Calculated properties

| compound | space group | system | theory | remark | result |
|---|---|---|---|---|---|
| short-circuited ZrN(111)/Zn₀.₆₇Mg₀.₃₃O(0001)/ZrN(111) capacitor with a wurtzite film and N-terminated electrodes | - | monodomain ordered-alloy ferroelectric (zigzag minority-cation chains) 8 cation layers thick, B1 ZrN constrained to its in-plane lattice, abrupt interfaces | LDA on r2SCAN+rVV10 geometries | the same calculation in HSE06 missed its lab check; an electrode reconstructed; a band edge is near the Fermi level in r2SCAN+rVV10, so carriers may spill into the film | electron Schottky barrier height with polarization pointing away from the interface 0.56 eV; electron SBH at the interface on the head side of the polarization vector -0.01 eV; Schottky barrier for holes ΦBp (P away from the contact) 1.11 eV; hole barrier Φh at the interface with positive bound polarization charge 1.69 eV |
| reaction 9 Cu(acac)2(g) + 18 [Al(CH3)2Cl]2(g) → Cu9Al4(s) + 18 Al(acac)Cl2(g) + 14 Al(CH3)3(g) + 30 CH3(g) | - | acac: acetylacetonate | ωB97M-V with measured sublimation enthalpies and rev-vdW-DF2's formation energy of the solid | this method missed its lab check | heat of reaction at 298 K (ΔH) 29.77 eV |
| diamond (C) | - | point defect Au_C, charge +1, spin 1, about C3v symmetry, nucleus: C with 3 C at 1.49 to 1.51 Å and 1 Au at 1.90 Å, 1.9 Å from the atom with the most spin, mean of 3 alike | DD-PBE0 on HSE06 geometries | - | A_iso(¹³C) 20.4 MHz; ¹³C anisotropic hyperfine parameter b (A∥ = a + 2b) 20.8 MHz; atomic spin population (Voronoi partitioning) 0.341 electrons |
| SiBr₃Cl(ads) → SiBr₂Cl(ads) + Br(ads) on HfSi(210) (Si termination, b < c < a setting) | - | - | RPBE//rev-vdW-DF2 | - | apparent activation energy relative to the gas-phase reactant 0.36 eV |
| the aqueous oxidation of the Si-Si bond of Si(SiH3)F2-SiH3 (a cluster model of silicon) by H2O2 | - | 1 further explicit water, etchant at 1 mol/L, multistep oxidation | ωB97M-V/SMD//B3LYP-D4 | this method missed its lab check; the change with temperature is unreliable | Gibbs free energy of activation ΔG‡ at 80 °C for the greatest climb from the reactants or any previously reached minimum 108.5 kJ mol⁻¹; per-bond log10 TST rate (rate in s⁻¹) for 1 M etchant at T = 80 °C -3.2 |
| ZrO₂(001) (monoclinic, hydroxylated, bridging OH at 7.5 nm⁻²) | - | C atom (in C3H9Si; bonded to 3 H and Si; one of 3 alike) of the adsorbed product of the step O-H* + SiMe3(NMe2) → O-SiMe3* + HNMe2, at a coverage of 0.93/nm² | r2SCAN on r2SCAN+rVV10 geometries | the product may have lower forms | Q_Bader of C (ground state) -0.71 e; net Bader charge of the core-ionized carbon atom, core-hole charge included -1.41 e; Bader electron gain ΔN of the adsorbate in response to core ionization (overestimates the transferred charge) 0.10; range of initial-state C 1s core-level shifts among like atoms (max − min) 0.07 eV |
| amorphous Ga-Zn-O with Ga:Zn = 5:1 | - | O atom (bonded to 2 Ga and 1 Zn at 1.81 to 1.93 Å), quenched, defect-free, sample ID 8 | LAK on r2SCAN geometries | such values missed their lab check; a learned potential made the glass | ¹⁷O quadrupole coupling constant (C_Q) 5.24 MHz |
| amorphous In-Zn oxide (In:Zn = 2:1) | - | O atom (bonded to 1 In and 3 Zn; to 2 In and 2 Zn without the defect; 3.47 Å from the defect) at an O vacancy (charge 0; the missing O was bonded to 3 In; nearest metals In at 1.7 Å, In at 2.3 Å, In at 2.5 Å, In at 3.0 Å and In at 3.2 Å) | DFT (r2SCAN) | not checked against measurements; a learned potential made the glass; the structure isn't a minimum in HSE06; with the core hole its sign may differ | O 1s binding energy shift without final-state effects, relative to the O average in the defect-free film -0.39 eV; initial-state contribution to the O 1s binding energy shift, referenced to the same atom with no defect present -0.25 eV |
| t-Hf₀.₅Zr₀.₅O₂ (101) slab in vacuum (P42/nmc, 5 cation layers) | - | indexing cell: 3.6 × 3.6 × 5.2 Å, cation order: alternating Hf/Zr planes, NH₃ coverage: 3 per 45 Å² cell on each face | one-shot HSE06 on r2SCAN+rVV10 orbitals and geometries | not checked against measurements; it may have no barrier to the lower form; sensitive to the arrangement of H; only metastable; the k-mesh can miss a band edge | electron affinity (EA) at the higher-vacuum-level face 0.76 eV |
| (1̄11)-oriented monoclinic HfO₂ after surface hydroxylation (2.3 × 10¹⁴ terminal and 2.3 × 10¹⁴ bridging OH groups/cm²) | - | surface Hf atom (bonded to 6 O, and to Cl of the adsorbate; 1.8 Å below the adsorbate-free surface's top heavy atom) beside intact adsorbed SiMe2Cl2, at a coverage of 0.76/nm² | r2SCAN ΔSCF on r2SCAN+rVV10 geometries | its lab check passed, but had no case like this; partly dissociated, with a bond stretched by over 18%; its calibration, in a metal, may not carry over; at best metastable, as a reacted form is lower; less sure for a transition metal in a compound | Hf 4f7/2 core-level binding energy (CLBE, from the surface's pre-adsorption vacuum level, aligned to one measured peak) 21.41 eV |
| amorphous Ga-Zn-O with Ga:Zn = 1:5 | - | O atom (bonded to 1 Ga and 2 Zn at 1.82 to 1.94 Å), quenched, defect-free, sample ID 7 | LAK on r2SCAN geometries | such values missed their lab check; a learned potential made the glass | ¹⁷O quadrupole coupling constant (C_Q) 4.08 MHz |
| second intermediate in the aqueous cleavage of the Si-As bond of SiF3-AsH2 (a cluster model of arsenic-doped silicon) by HF2⁻ | - | 3 further explicit waters, etchant at 1 mol/L, associative path; at this point: adduct | ωB97M-V/SMD//B3LYP-D4 | - | Si-As Wiberg bond order (bond to the leaving group) 0.69; IAO atomic charge at the Si centre 1.81 e; net atomic charge of the leaving As from IAO population analysis -0.29 e |
| reaction TaH(NH3)Cp2* → TaH(NH2)Cp2* + H* on N-terminated ε-TaN(10-11) | - | - | r2SCAN+rVV10//rev-vdW-DF2 | the same calculation in rev-vdW-DF2 missed its lab check; an adsorbate's ring lies on the surface, and has nearly left its metal | intrinsic activation energy of the surface step, from the adsorbed reactant 0.64 eV |
| second intermediate in the aqueous oxidation of the Si-As bond of SiH2(OH)-AsH2 (a cluster model of arsenic-doped silicon) by H2O2 with F⁻ | - | 3 further explicit waters, etchant at 1 mol/L, its parts already together, multistep oxidation; at this point: with the bond broken and a new group on the center | ωB97M-V/SMD//B3LYP-D4 | - | Si-As Wiberg bond order (bond to the leaving group) 0.07; IAO atomic charge at the Si centre 1.42 e; net atomic charge of the leaving As from IAO population analysis -0.66 e; Wiberg bond index of the newly formed Si–F bond 0.59 |
| monoclinic ZnGaInO₄ | P2/m, monoclinic | W_In-v_In associate, Ga and Zn ordered in rows, charge -1, spin 1/2, on the In site with 6 O at a mean 2.19 Å and the In site with 6 O at a mean 2.19 Å, about C1 symmetry, nucleus: O with 1 W at 1.92 Å, 1 Ga at 1.96 Å and 1 In at 2.23 Å, 1.92 Å from the atom with the most spin | hybrid DFT (HSE06) | sensitive to the k-mesh | principal component of A(¹⁷O) with the smallest absolute value 7.77 MHz; intermediate-magnitude principal value of the ¹⁷O hyperfine tensor 10.2 MHz; largest-magnitude principal value of the ¹⁷O hyperfine tensor -11.5 MHz; core-polarization contribution to the ¹⁷O isotropic hyperfine coupling constant 2.19 MHz |
| Mg impurity at the bcc-Mo Σ11(113)[11̄0] STGB | - | A = 0.99 nm² per solute | RPBE | only its sign in r2SCAN was checked against measurements | Δ(2γ_int) per solute atom in the Rice-Wang model, solute at its most stable site on either fracture surface (negative = embrittling) -0.66 eV |